Crystal	Case	Method	Remark	Fermi-referenced Co 2p3/2 XPS binding energy calibrated to a single measured peak [eV]
bare CoSi2(111), ending in a Si-Co-Si trilayer	surface Co atom (bonded to 7 Si, and to C of the adsorbate; 0.4 Å below the adsorbate-free surface's top heavy atom) beside reacted CF3COOH (split into OH (on Co and Si) and C2F3O (on Co and Si)), coverage 0.91 per nm²	PBEsol ΔSCF on r2SCAN+rVV10 geometries	its lab check passed, but had no case like this; its calibration, in a metal, may not carry over; other products may be lower	779.04
clean (0001) surface of cobalt	surface Co atom (bonded to H and 9 Co; level with the adsorbate-free surface's top heavy atom; one of 4 alike) beside reacted SiH2Cl2 (split into Cl2Si (on Co) and 2 × H (on Co)), adsorbate coverage of 1.19 per nm²	RPBE ΔSCF on r2SCAN+rVV10 geometries	its lab check passed, but had no case like this; its calibration, in a metal, may not carry over; other products may be lower; about the mean of a spin-split line	778.17